Simulation summary

amorphous Ge0.45Te0.13Se0.42 by r2SCAN+rVV10 (remark: a learned potential made the glass) → density (d) 4.835 g/cm³, Young's modulus E 25.8 GPa, mean coordination 2.89, mean nearest-neighbour bond distance 2.517 Å, ΔE_form -0.103 eV per atom
amorphous Si57Al31Ca12 oxynitride with 17% N by r2SCAN+rVV10 (remark: a learned potential made the glass) → density (d) 2.712 g/cm³, Young's modulus E 102 GPa, mean cation coordination number 4.31, mean nearest-neighbour bond distance 1.822 Å, ΔE_form -2.73 eV per atom